formula & space group & method & energy of formation [eV per atom] \\
\hline
TaNb$_{5}$C$_{3}$N$_{3}$ & #8 & PBEsol & -0.92 \\